rhombohedral BaCu2Rh in R3m was studied in SCAN, where its DOS within ~0.2 eV of EF equals 0.453 states/eV per atom and its mean Fermi speed equals 5.563 10⁵ m/s. Within HISS, NaRhS2 in R-3m is found to have a min. optical phonon freq. at Γ (imag. as negative) of 127.4 cm-1. trigonal AlBr6GeRb in P312 was studied in LAK, where its me* equals 0.67 m_e. tetragonal Mn2ScSi2 in I4/mmm was studied in HSE06 (remark: doubtful), where its min. optical phonon freq. at Γ (imag. as negative) equals 170.4 cm-1. orthorhombic Mg3MoP4 in Pmn21 ([100] axis strained uniaxially by +0.5%) was studied in HSE06, where its min. optical phonon freq. at Γ (imag. as negative) equals 59.52 cm-1. Heusler InMnPd2 was studied in PBEsol+DMFT, where its largest screened d-shell local moment in the paramagnetic phase equals 4.015 μ_B and its largest instantaneous d-electron local moment equals 4.092 μ_B. Within r2SCAN+D4, tetragonal CuRbS in I4/mmm (initially I4/mmm) is found to have a ΔHf of -0.82 eV atom⁻¹. trigonal Cd5MgS2Te4 in P3m1 (pressurized to 1.5 GPa) was studied in HISS, where its calculated smallest direct gap equals 1.452 eV. rhombohedral AuPSr2 in R3m was studied in r2SCAN, where its ΔHf equals -1.01 eV atom⁻¹. Ca3Pt4Zn in I4/mmm was studied in PET-OMAD-S (machine-learned potential), where its V/N equals 18.1 Å3/atom. Within HISS, cubic Al2CuIr in Fm-3m is found to have an incompressibility of 189 GPa. CaF2-type FeSi2 (under biaxial strain of -1% in the (111) plane) was studied in HSEsol (remark: without LO-TO splitting), where its highest phonon wavenumber at q = 0 (without LO–TO splitting) equals 345 cm-1. Within r2SCAN, ScAl2 in P63/mmc is found to have a room-temperature resistivity of 16.3 uOhm cm. monoclinic Cl2GaI in C2/m (pressurized to 3 GPa) was studied in r2SCAN+D3(BJ), where its V/N equals 28.0 Å3/atom. AgLaF4 in P4/mmm was studied in DD-RSH-CAM, where its calculated smallest direct gap equals 7.854 eV. orthorhombic AsCuS in Pmn21 was studied in r2SCAN, where its EPC constant λ equals 0.506 and its electron mean free path at 300 K equals 6.244 nm.